{"formula": "Ca3La2Si4", "sg": "P2_1/c", "xc": "r2SCAN meta-GGA", "elastic stiffness C44 [GPa]": 47.4, "elastic stiffness C55 [GPa]": 48.8, "elastic stiffness C66 [GPa]": 49.9, "elastic stiffness C15 [GPa]": -9.9, "elastic stiffness C25 [GPa]": -0.6, "elastic stiffness C35 [GPa]": -11.7}